DFT results

At the HSE06 hybrid DFT level, the MgHg4STe4(100) surface (I-4m2, tetragonal) (4.5 Å thick layer) shows a mean distance to the nearest neighbour of 2.671 Å, a distance between the film's outermost nuclei of 3.730 Å and a shortest distance between two atoms of 2.464 Å. At the r2SCAN meta-GGA level, the Ca3Mg2In3(100) surface (Immm, orthorhombic) (11.7 Å thick layer) shows a mean distance to the nearest neighbour of 3.074 Å, a distance between the film's outermost nuclei of 10.46 Å and a shortest distance between two atoms of 2.909 Å. At the r2SCAN meta-GGA level, the (11-20) surface of NaCd4As3 (R-3m) (4.4 Å film) shows a mean distance to the nearest neighbour of 2.680 Å, a distance between the film's outermost nuclei of 2.925 Å and a shortest distance between two atoms of 2.589 Å. At the r2SCAN meta-GGA level, the cadmium diarsenide(010) surface (Pna21, orthorhombic) (8.5 Å thick layer) shows a mean distance to the nearest neighbour of 2.497 Å, a distance between the film's outermost nuclei of 7.265 Å and a shortest distance between two atoms of 2.314 Å. According to r2SCAN meta-GGA, the TaCoCuAl(110) surface (F-43m, cubic) (6.3 Å thick layer) has a mean distance to the nearest neighbour of 2.462 Å, a distance between the film's outermost nuclei of 4.649 Å and a shortest distance between two atoms of 2.389 Å. According to DFT (PBEsol), the (11-20) surface of MnFeCoNi (P3m1) (4.9 Å film) (remark: doubtful: the cells may differ in a second way, such as a distortion that only some of them made, so their differences needn't come from the stated change) has a mean distance to the nearest neighbour of 2.334 Å and a distance between the film's outermost nuclei of 4.303 Å. At the r2SCAN meta-GGA level, the (001) surface of Pt4Cu5 (I4/mmm) (3.8 Å film) shows a mean distance to the nearest neighbour of 2.553 Å, a distance between the film's outermost nuclei of 1.894 Å and a shortest distance between two atoms of 2.543 Å. At the HSE06 hybrid DFT level, the Cd4ZnS5(11-20) surface (R3m, rhombohedral) (4.0 Å thick layer) shows a mean distance to the nearest neighbour of 2.400 Å, a distance between the film's outermost nuclei of 2.455 Å and a shortest distance between two atoms of 2.256 Å. At the r2SCAN meta-GGA level, the La3Au2As4(110) surface (C2/m, monoclinic) (7.9 Å thick layer) shows a mean distance to the nearest neighbour of 2.681 Å, a distance between the film's outermost nuclei of 6.799 Å and a shortest distance between two atoms of 2.517 Å. According to HSE06 hybrid DFT, the YMoN3(100) surface (Ama2, orthorhombic) (3.7 Å thick layer) has a mean distance to the nearest neighbour of 1.879 Å, a distance between the film's outermost nuclei of 2.305 Å and a shortest distance between two atoms of 1.790 Å. According to HSE06 hybrid DFT, the zinc diarsenide(100) surface (P43212, tetragonal) (8.0 Å thick layer) has a mean distance to the nearest neighbour of 2.395 Å, a distance between the film's outermost nuclei of 7.448 Å and a shortest distance between two atoms of 2.261 Å. At the DFT (PBEsol) level, a (010)-cut slab of chromic oxide (about 8 Å thick, with aluminum in place of the outermost chromium) shows a mean distance to the nearest neighbour of 1.901 Å, a height between the outermost atoms of 5.945 Å and a distance from a replaced site to the nearest atom of the rest of the film of 1.823 Å. At the r2SCAN meta-GGA level, the Ti2W2CN(100) surface (I-4m2, tetragonal) (4.2 Å thick layer) shows a mean distance to the nearest neighbour of 2.039 Å, a distance between the film's outermost nuclei of 2.857 Å and a shortest distance between two atoms of 1.973 Å. According to DFT (PBEsol), the carborundum(010) surface (Cm, monoclinic) (5.9 Å thick layer) has a mean distance to the nearest neighbour of 1.695 Å, a distance between the film's outermost nuclei of 6.085 Å and a shortest distance between two atoms of 1.388 Å. At the r2SCAN meta-GGA level, the Ir5Pt(100) surface (Cmmm, orthorhombic) (3.8 Å thick layer) shows a mean distance to the nearest neighbour of 2.584 Å, a distance between the film's outermost nuclei of 2.374 Å and a shortest distance between two atoms of 2.557 Å. According to r2SCAN meta-GGA, the V8Cr(101) surface (I4/mmm, tetragonal) (5.6 Å thick layer) has a mean distance to the nearest neighbour of 2.390 Å, a distance between the film's outermost nuclei of 4.416 Å and a shortest distance between two atoms of 2.302 Å. According to r2SCAN meta-GGA, the CoNiZnGe(110) surface (F-43m, cubic) (8.1 Å thick layer) has a mean distance to the nearest neighbour of 2.438 Å, a distance between the film's outermost nuclei of 6.474 Å and a shortest distance between two atoms of 2.393 Å. According to r2SCAN meta-GGA, the CaRuAsF(100) surface (P4/nmm, tetragonal) (12.1 Å thick layer) has a mean distance to the nearest neighbour of 2.353 Å, a distance between the film's outermost nuclei of 10.37 Å and a shortest distance between two atoms of 2.286 Å. At the r2SCAN meta-GGA level, the Ga5P3As2(100) surface (C2, monoclinic) (17.5 Å thick layer) shows a mean distance to the nearest neighbour of 2.396 Å, a distance between the film's outermost nuclei of 16.55 Å and a shortest distance between two atoms of 2.337 Å. According to HSE06 hybrid DFT, the Cd3O2S(010) surface (Cc, monoclinic) (11.3 Å thick layer) has a mean distance to the nearest neighbour of 2.208 Å, a distance between the film's outermost nuclei of 10.01 Å and a shortest distance between two atoms of 2.072 Å. At the r2SCAN meta-GGA level, the Sc5ZrAu4(110) surface (P4/mmm, tetragonal) (7.0 Å thick layer) shows a mean distance to the nearest neighbour of 2.855 Å, a distance between the film's outermost nuclei of 4.886 Å and a shortest distance between two atoms of 2.787 Å. According to r2SCAN meta-GGA, the WCr(001) surface (P4/nmm, tetragonal) (12.0 Å thick layer) has a mean distance to the nearest neighbour of 2.537 Å, a distance between the film's outermost nuclei of 10.10 Å and a shortest distance between two atoms of 2.506 Å. At the r2SCAN meta-GGA level, the fcc zirconium(110) surface (11.0 Å thick layer) shows a mean distance to the nearest neighbour of 3.108 Å, a distance between the film's outermost nuclei of 9.323 Å and a shortest distance between two atoms of 3.070 Å. According to DFT (PBEsol), a (110)-cut slab of CaYPt2 (~10 Å thick, indexed on the ordered crystal's axes, outermost Ca replaced by Sc) has a mean distance to the nearest neighbour of 2.759 Å, a height between the outermost atoms of 8.254 Å and a distance from a replaced site to the nearest atom of the rest of the film of 2.584 Å.